crystal	symmetry	system	theory	remark	result
Ba2LaRuO6	R-3	Te substituting for Ru, 1 in 4	r2SCAN meta-GGA	not the ground state	net spin moment of the cell 8 μB; largest spin moment on one atom 1.657 μB
PtSnS$_{2}$Te$_{2}$	P3m1, trigonal	Br on the S site (BrS) (site 1 of 2), on 1 of 8 sublattice sites	r²SCAN+rVV10	-	substitution energy -0.06 eV
Hf$_{5}$SSe$_{8}$Te	Cm, monoclinic	atomically thin sheet, 1L	HSE03	-	electron affinity 4.84 eV
Ti$_{3}$TaPt$_{2}$Al$_{6}$ intermetallic	Imm2, orthorhombic	neutral Al vacancy (VAl) (site 2 of 6), 24-atom supercell	DFT (PBEsol)	doubtful: the average over energy may be far from the value at the Fermi level itself, and can even change the other way	density of states within about 0.4 eV of the Fermi level 0.711 states/eV per atom
MoSCl3	P-1	Se substituting for Cl (site 2 of 3), 1 in 24	r²SCAN+rVV10	-	theoretical widest gap near the Fermi level 0.797 eV; theoretical gap between filled and empty levels 0.797 eV
ZnBeGe$_{2}$As$_{4}$(100) surface	I$\bar{4}$, tetragonal	film 11.0 angstroms in thickness	r2SCAN meta-GGA	-	ionization potential 5.28 eV
ScTiNi intermetallic	P$\bar{6}$2m, hexagonal	Nb on the Sc site (NbSc), on 1 of 9 sublattice sites	HSE06 hybrid DFT	-	density of states within about 0.4 eV of the Fermi level 0.469 states/eV per atom
SnZnGe$_{2}$O$_{7}$	C2, monoclinic	neutral O vacancy (VO) (site 1 of 4), 33-atom supercell	DD-r²SCANH	-	theoretical widest gap near the Fermi level 4.669 eV; theoretical gap between filled and empty levels 4.669 eV
TiVAl2	I4/mmm	neutral Ti-on-V antisite, 36-atom cell, from the pure elements	SCAN+rVV10	doubtful: it includes the strain energy of another functional's geometry	formation energy -0.28 eV
Zr6IrSb2	P-62m	-	PET-OMat-S (machine-learned potential)	-	bulk modulus 111 GPa
Al$_{2}$GaInBSb$_{5}$	Cm, monoclinic	-	DFT (PBEsol)	-	formation energy 0.08 eV/atom
Zr$_{2}$Sn intermetallic	Pnma, orthorhombic	neutral interstitial Zr (Zr$_{\mathrm{i}}$), 24-atom supercell	LAK	-	density of states within about 0.4 eV of the Fermi level 0.713 states/eV per atom
TaMnIr$_{2}$ intermetallic	P4/mmm, tetragonal	-	MS-B86bl	-	density of states within about 0.4 eV of the Fermi level 0.659 states/eV per atom; spin polarisation near the Fermi level -34.04 %; largest spin moment on one atom 2.349 μB
silver thallium sulfide (AgTlS)	Pnma, orthorhombic	neutral interstitial Tl (Tl$_{\mathrm{i}}$), pure-element reservoirs, 24-atom supercell	r2SCAN meta-GGA	-	formation energy 1.43 eV
scheelite-type SrMoO4	I41/a	Gd substituting for Mo, 1 in 4	DFT (PBEsol)	-	substitution energy 4.85 eV
Ta$_{4}$W$_{2}$Mo$_{3}$ intermetallic	P$\bar{3}$m1, trigonal	(10$\bar{1}$0) face, film 3.9 angstroms in thickness	DFT (PBEsol)	-	surface energy 3.38 J/m2
zirconium tantalum silicide (Zr$_{2}$TaSi$_{2}$)	P4/mbm, tetragonal	(100) face, film 17.1 angstroms in thickness	DFT (PBEsol)	-	work function 3.80 eV
α-Ti$_{3}$C$_{2}$Si	-	Mo on the Si site (MoSi), on 1 of 8 sublattice sites	DFT (PBEsol)	-	density of states within about 0.4 eV of the Fermi level 0.349 states/eV per atom
Hf$_{2}$Zr$_{2}$Zn$_{2}$In$_{5}$ intermetallic	Pm, monoclinic	-	LDA (VWN)	-	density of states within about 0.4 eV of the Fermi level 0.471 states/eV per atom
Ag$_{3}$Cu intermetallic	P4/mmm, tetragonal	(110) face, film 6.0 angstroms in thickness	r²SCAN+SOC	-	work function 4.28 eV
potassium cadmium zinc arsenide (KCd$_{2}$Zn$_{2}$As$_{3}$)	R$\bar{3}$m, rhombohedral	Se on the As site (SeAs) (4-fold site), on 1 of 12 sublattice sites	r2SCAN meta-GGA	doubtful	substitution energy 0.01 eV
Ni$_{2}$CuAl intermetallic	R$\bar{3}$m, rhombohedral	Ag on the Ni site (AgNi) (next to 3 Al and 9 Ni), doped with 25% silver	r2SCAN meta-GGA	-	spin polarisation near the Fermi level -41.55 %; net spin moment of the cell 1.381 μB; largest spin moment on one atom 0.815 μB
Y$_{3}$Cu$_{4}$Zn$_{2}$ intermetallic	C2/m, monoclinic	-	SevenNet-l3i5 (machine-learned potential)	-	lowest optical phonon at the zone centre (negative if imaginary) 44.62 cm⁻¹
ordered SnTe$_{0.25}$Se$_{0.75}$	Pm$\bar{3}$m, cubic	-	DFT (PBEsol)	doubtful: the cell and its end members may not have kept one structure	energy of mixing from SnTe and SnSe in the Fm-3m structure 25.27 meV/atom